Computed values

crystal & case & functional & remark & shortest Hf-F bond distance [Å] & max. Hf-F bond distance [Å] & shortest Hf-O bond distance [Å] & max. Hf-O bond distance [Å] \\
\hline
fluorinated monoclinic HfO2(-111), with 18.3 F per nm² & surface Hf atom (bonded to 4 F and 4 O; 2.2 Å below the adsorbate-free surface's top heavy atom) beside intact adsorbed AsH3, coverage 0.76 per nm² & r²SCAN+rVV10 & the surface is metastable, as it has a lower form; a bond of the surface opens & 1.90 & 2.22 & 2.10 & 2.40 \\